Simulation summary

According to r²SCAN, AgAlV3O8 in Cm has a magnetization M of 0.23 μB/atom. According to GGA-PBE, Mn3Cd2MgTe6 in P4/mmm (at 2 GPa) has a magnetization M of 1.15 μB/atom.